{"compound": "Mg2Pd2Al", "space_group": "Immm, No. 71", "method": "MACE-MPA-0 (machine-learned potential)", "arithmetic mean of the Voigt and Reuss shear moduli [GPa]": 30.96, "Young's modulus (Voigt–Reuss–Hill average) [GPa]": 82.33, "Hill-averaged Poisson ratio": 0.330, "polycrystalline longitudinal sound velocity [km s⁻¹]": 4.746, "shear sound speed (polycrystalline) [km s⁻¹]": 2.393, "Debye characteristic temperature from elastic data [K]": 306.5}